clean monoclinic HfO2(001) surface, surface Hf atom (bonded to 5 O, and to O of the adsorbate; 0.8 Å below the adsorbate-free surface's top heavy atom) beside intact adsorbed MeOH, at a coverage of 0.95/nm² | HSE06 ΔSCF on r2SCAN+rVV10 geometries (remark: its lab check passed, but had no case like this; the surface is metastable, as it has a lower form; its calibration, in a metal, may not carry over; at best metastable, as a reacted form is lower; less sure for a transition metal in a compound) | Hf 4f7/2 core-level binding energy (CLBE, from the surface's pre-adsorption vacuum level, aligned to one measured peak): 22.23 eV